First-principles data

Sr2ZrTiO6 (I4/m) by r2SCAN+rVV10 (remark: doubtful: it includes the strain energy of another functional's geometry) → alloy formation enthalpy from the I4/mcm parent compounds SrTiO$_3$ and SrZrO$_3$ 8.261 meV per atom